Hf3Sn [P63/mmc]; r²SCAN; vF (rms): 3.46 10⁵ m/s; a-axis plasma energy ħω_p: 2.86 eV; intraband plasma frequency for b-axis polarisation: 2.86 eV; unscreened plasma frequency along c: 3.75 eV
NiCu3 [Pm-3m]; r²SCAN; vF (rms): 6.02 10⁵ m/s; a-axis plasma energy ħω_p: 6.24 eV; intraband plasma frequency for b-axis polarisation: 6.24 eV; unscreened plasma frequency along c: 6.24 eV